N2 adsorbed on Ru(0001) precovered with 1.3 dmpd per nm² (1.59 nm² cell, dmpd: 2,4-dimethylpentadienyl) was studied in rev-vdW-DF2, where its shortest bond from adsorbate N to surface Ru equals 1.95 Å and its N-N bond length within the adsorbate equals 1.12 Å.